First-principles data

## WSi5C6 [P2], B substituting for C (next to 3 Si and 1 W), 1 in 12
PET-OMAD-S (machine-learned potential) results
ΔE_sub: 0.19 eV

## Hg₂Cd₂STe₃ [Pmm2], As_Te defect (site 1 of 3), 1 in every 12 substituted
DFT-LDA results
remark: doubtful: it includes the strain energy of another functional's geometry
ΔE_sub: 0.97 eV